Simulation summary

amorphous SiO2 with 1.4 free OH per nm², one impact of a neutral 5 eV F atom, incident along the normal, aimed at a point 0.1 Å from the highest Si atom, on a line that passes 1.28 Å from O at the top and 1.96 Å from H 0.1 Å above the top, slab at 0 K / r²SCAN molecular dynamics (remark: the total energy wasn't well conserved; one trajectory, not a mean; a learned potential made the glass) / max. recoil energy (target O atoms) 1.66 eV / max. recoil energy (target Si atoms) 0.74 eV / max. recoil energy (target H atoms) 0.26 eV